Computed values

Compound  System  Functional  Remark  Defect level (0/-1) above E_V of a-InGa₃Zn₂O₈ [eV]
Ga vacancy containing extra H near the interface of amorphous Al₂O₃ on amorphous InGa₃Zn₂O₈  2.2 Å into the amorphous InGa3Zn2O8 from interface 1  TASK  one site in one model; a metastable level in HSE06; the glass itself may hold the carrier; the defect moves or rebonds away from this site; includes a wider rearrangement of the stack; the same calculation in HSE06 missed its lab check  0.57